DFT results

Rb2WO2F4 in #40 by r2SCAN => shear modulus 14 GPa, Young's modulus 37 GPa
YGaAlN3 in #9 by r2SCAN => electronic permittivity 5.38, lowest optical vibration at Γ 137 cm⁻¹, highest vibration at Γ, with the longitudinal shift 794 cm⁻¹, mean frequency of the polar vibrations 287 cm⁻¹
L12 MgAl3 by r2SCAN => net moment 0.00 μB/atom
SmBi3O6 in #146 by r2SCAN (remark: 4f moments left out) => net moment 0.00 μB/atom